| crystal | symmetry | theory | magnetization M [μ_B/atom] |
|---|---|---|---|
| AgHg2GaS4 | I-42m | r2SCAN+rVV10 | 0.00 |
| orthorhombic Al5As3S3 | Pmm2 | r²SCAN | 0.00 |
| rhombohedral TlHfSe2 | R-3m | r2SCAN+rVV10 | 0.00 |
| orthorhombic potassium ethanedioate | Pbam | r2SCAN+rVV10 | 0.00 |